{"formula": "Ba2Sc2O5", "sg": "Pbam, orthorhombic", "case": "H in an interstitial position (H_{i})", "xc": "r²SCAN", "binding energy for single-H insertion [eV]": -1.31, "effective volume of one added hydrogen atom [Å^3]": 8.3, "ΔM_tot of the cell on adding one H atom [μ_B]": 1}
{"formula": "LiCaAlF6", "sg": "P-31c", "xc": "PBE0", "heat of formation [eV atom⁻¹]": -3.8}